Formula  Space group  Case  Functional  Remark  Result
ZrMoCN  P3  Nb substituting for Zr (3-fold site), 1 in 9  GGA-PBEsol  -  DOS within ~0.4 eV of EF 0.429 states/eV per atom
Mn2Au3Al  P4mm  -  r²SCAN  -  DOS within ~0.4 eV of EF 0.295 states/eV per atom; spin polarization near the Fermi level -5.72 %; highest spin moment of any atom 4.282 μ_B
CaAuF4  I4/mcm  -  GGA-PBEsol  doubtful: the average over energy may be far from the value at the Fermi level itself, and can even change the other way  DOS within ~0.4 eV of EF 0.425 states/eV per atom
YRuZn₂  I4/mmm  -  OFR2  -  DOS within ~0.4 eV of EF 0.379 states/eV per atom
Ni4Cu3Zn  I4/mmm  In substituting for Zn, 1 in 4  GGA-PBEsol  -  DOS within ~0.4 eV of EF 1.143 states/eV per atom
Pt3Pd3Ge2Si  P3  neutral Pt vacancy, 27-atom cell  GGA-PBEsol  -  DOS within ~0.4 eV of EF 0.241 states/eV per atom
La₂CuO₄  Cmce  -  HSE  -  DOS within ~0.4 eV of EF 0.109 states/eV per atom
Ca₂ScPt₇P₃  I4̄m2  neutral interstitial neon atom, 26-atom cell  optB88-vdW  -  DOS within ~0.4 eV of EF 0.334 states/eV per atom
Hf₂Pt₉Ga  P4/mmm  neutral hafnium vacancy, 24-atom cell  HISS  -  DOS within ~0.4 eV of EF 0.503 states/eV per atom
TiNbW₄N₆  Pmm2  -  HSEsol  -  DOS within ~0.4 eV of EF 0.347 states/eV per atom
Ti₅O₉  P1̄  -  HSE  -  DOS within ~0.4 eV of EF 0.080 states/eV per atom; spin polarization near the Fermi level 79.11 %; highest spin moment of any atom 0.561 μ_B
VPtAl₂  P4/mmm  gold on the platinum site, 1 in 8  r²SCAN  doubtful: the average over energy may be far from the value at the Fermi level itself, and can even change the other way  DOS within ~0.4 eV of EF 0.584 states/eV per atom
famatinite-type Cu₃AsSe₄  -  phosphorus on the selenium site, 1 in 16  PBEsol+D3  -  DOS within ~0.4 eV of EF 0.411 states/eV per atom
Zr₈Rh  I4/mmm  -  r²SCAN+SOC  -  DOS within ~0.4 eV of EF 1.363 states/eV per atom
Y₃Cu₇Zn₂  C2/m  neutral copper vacancy (6-fold site), 36-atom cell  HSE  -  DOS within ~0.4 eV of EF 0.461 states/eV per atom
CuPt₃Co₄O₈  R3̄m  -  r²SCAN  doubtful  DOS within ~0.4 eV of EF 0.204 states/eV per atom
V₇Rh  Im3̄m  -  HSE  -  DOS within ~0.4 eV of EF 0.941 states/eV per atom
Zr₆Fe₃Al₈Ni  P1̄  far pair  r²SCAN  not the ground state  DOS within ~0.4 eV of EF 0.716 states/eV per atom; spin polarization near the Fermi level 2.66 %
ZrNbV₄  F4̄3m  -  r²SCAN+rVV10  -  DOS within ~0.4 eV of EF 1.575 states/eV per atom
Mo6PtGa  Pm-3  neutral Ga vacancy, 32-atom cell  HSE  -  DOS within ~0.4 eV of EF 0.611 states/eV per atom
U₂Cu₂As₃O  P4/nmm  silicon on the arsenic site (site 3 of 3), 16.7% Si  DFT-LDA  -  DOS within ~0.4 eV of EF 1.437 states/eV per atom; spin polarization near the Fermi level 72.04 %; net spin magnetic moment per cell 7.386 μ_B; highest spin moment of any atom 2.041 μ_B
VNbO4  I-4m2  P substituting for O (next to 1 Nb and 2 V), 1 in 20  GGA-PBEsol  doubtful: the average over energy may be far from the value at the Fermi level itself, and can even change the other way  DOS within ~0.4 eV of EF 0.392 states/eV per atom
RuO2  P42/mnm  -  LAK  -  DOS within ~0.4 eV of EF 0.558 states/eV per atom
ZrCo₃Si₂  P6/mmm  -  HSE  -  DOS within ~0.4 eV of EF 0.322 states/eV per atom
Co₅Si₃  P6₃/mcm  copper on the cobalt site (8-fold site), 1 in 20  r²SCAN+rVV10  doubtful: the cells may be in different spin or electronic states, so their differences needn't come from the stated change  DOS within ~0.4 eV of EF 0.488 states/eV per atom; spin polarization near the Fermi level -40.32 %; net spin magnetic moment per cell 17.62 μ_B; highest spin moment of any atom 1.278 μ_B
BaAg2Sn2  I4/mmm  Ca substituting for Ba, 1 in 5  r²SCAN+SOC  -  DOS within ~0.4 eV of EF 0.360 states/eV per atom
ordered CaMg₀.₅Zn₁.₅  R3̄m  neutral native calcium interstitial, 24-atom cell  r²SCAN  -  DOS within ~0.4 eV of EF 0.482 states/eV per atom
RbMnVBr₆  P312  neutral native vanadium interstitial, 27-atom cell  GGA-PBEsol  -  DOS within ~0.4 eV of EF 0.486 states/eV per atom; spin polarization near the Fermi level 99.93 %; net spin magnetic moment per cell 26 μ_B; highest spin moment of any atom 4.435 μ_B
Sc₄GeSe₃  I4/mmm  neutral native scandium interstitial, 32-atom cell  r²SCAN+D3(BJ)  -  DOS within ~0.4 eV of EF 0.444 states/eV per atom
TiNi₁₂Sb₃  P4/mmm  -  DFT-LDA  -  DOS within ~0.4 eV of EF 0.667 states/eV per atom
PdPtSn  P6̄2m  nickel on the platinum site, 1 in 9  r²SCAN  -  DOS within ~0.4 eV of EF 0.280 states/eV per atom
AuCu₅Sn₃Bi₃  P3m1  -  HSE  -  DOS within ~0.4 eV of EF 0.344 states/eV per atom